[PBE] Nb2Ti2CN3 in Cmmm: DOS within ~0.2 eV of E_F = 0.399 states/eV per atom
[r²SCAN] CrMnPAs in P3m1: DOS within ~0.2 eV of E_F = 0.488 states/eV per atom, ⟨v_F⟩ = 3.905 10⁵ m/s, DOS spin polarization near E_F = 12.81 %, max. atomic spin moment m_s = 2.919 μ_B
[PBEsol] HfNbO4 in R-3m: DOS within ~0.2 eV of E_F = 0.991 states/eV per atom
[PBE] BaSrHfNbO6 in F-43m: DOS within ~0.2 eV of E_F = 0.233 states/eV per atom
[r²SCAN] Zr2SbN2 in I4/mmm, at 2 GPa: DOS within ~0.2 eV of E_F = 0.122 states/eV per atom
[r²SCAN+rVV10] SnCd2SeTe2 in P3m1: DOS within ~0.2 eV of E_F = 0.115 states/eV per atom
[PBE] ZrPt2NiGe4 in Pm, +2% uniaxial strain along [010], other dimensions held: DOS within ~0.2 eV of E_F = 0.513 states/eV per atom, energy relative to the unstrained structure = 3.168 meV per atom, uniaxial stress (tension positive) = 2.857 GPa
[r²SCAN+SOC] body-centered cubic Na: DOS within ~0.2 eV of E_F = 0.440 states/eV per atom, ⟨v_F⟩ = 11.21 10⁵ m/s
[PBE] Ni4MgGe in P-6m2, at 10 GPa: DOS within ~0.2 eV of E_F = 0.594 states/eV per atom
[rVV10] delta′-NbN: DOS within ~0.2 eV of E_F = 0.205 states/eV per atom, ⟨v_F⟩ = 4.192 10⁵ m/s
[PBE] Co2PtNi in C2/m, +3.6% biaxial strain in the (001) plane, other dimensions held: DOS within ~0.2 eV of E_F = 1.161 states/eV per atom, ⟨v_F⟩ = 2.906 10⁵ m/s, DOS spin polarization near E_F = -68.94 %, max. atomic spin moment m_s = 1.890 μ_B
[PBEsol] Fe in Fm-3m (remark: doubtful): DOS within ~0.2 eV of E_F = 1.628 states/eV per atom, ⟨v_F⟩ = 3.740 10⁵ m/s, Hill shear modulus = 189.8 GPa, isotropic Young's modulus in the Voigt–Reuss–Hill (VRH) scheme = 475.5 GPa, c11 = 472.3 GPa, c12 = 244.1 GPa; vs measured: Fe (α, Im-3m): shear modulus = 80 GPa (298 K), Young's modulus = 200 GPa
[PW91] Ag5InSnSb in Pmm2, +3% biaxial strain in the (001) plane: DOS within ~0.2 eV of E_F = 0.318 states/eV per atom, energy relative to the unstrained structure = 5.740 meV per atom, mean biaxial stress (tension positive) = 1.556 GPa
[WC] Lu2In3Sn3 in Pmm2: DOS within ~0.2 eV of E_F = 0.513 states/eV per atom
[r²SCAN] ZrTi3Si3Ge in Pm: DOS within ~0.2 eV of E_F = 0.268 states/eV per atom
[PBEsol] SnSeTe, sheet: DOS within ~0.2 eV of E_F = 0.626 states/eV per atom
[PBE] Pb2HfTaO6 in P4/mmm: DOS within ~0.2 eV of E_F = 0.326 states/eV per atom
[SCAN] TaN in P63/mmc, -0.5% biaxial strain in the (11-20) plane: DOS within ~0.2 eV of E_F = 0.150 states/eV per atom, ⟨v_F⟩ = 4.182 10⁵ m/s
[LDA] WSiC2 in P3m1, +1% uniaxial strain along [11-20], other dimensions held: DOS within ~0.2 eV of E_F = 0.344 states/eV per atom
[LDA] Cu2Bi in P63/mmc, at 6 GPa: DOS within ~0.2 eV of E_F = 0.372 states/eV per atom
[PBEsol] Ti2TaNbRu4 in P4/mmm, +2.4% biaxial strain in the (001) plane: DOS within ~0.2 eV of E_F = 0.845 states/eV per atom, mean biaxial stress (tension positive) = 5.410 GPa
[PBE] Au3CuSn4 in P-3m1: DOS within ~0.2 eV of E_F = 0.351 states/eV per atom
[LDA] GdBi in Fm-3m, -1.6% biaxial strain in the (111) plane (remark: doubtful): DOS within ~0.2 eV of E_F = 0.163 states/eV per atom, DOS spin polarization near E_F = 14.94 %
[PBEsol] BaTaO3 in Pm-3m: DOS within ~0.2 eV of E_F = 0.223 states/eV per atom